Simulation summary

Crystal & Case & Functional & Atomic spin population (Voronoi partitioning) [electrons] \\
\hline
4H-silicon carbide & complex formed by magnesium replacing silicon and arsenic replacing silicon, 4H polytype, charge +1, spin 1, on the hexagonal site of Si and the quasi-cubic site of Si, about Cs symmetry, nucleus: Si with 4 C at 1.86 to 1.90 Å, 1.86 Å from the atom with the most spin & PBEsol on HSE06 geometries & 0.008 \\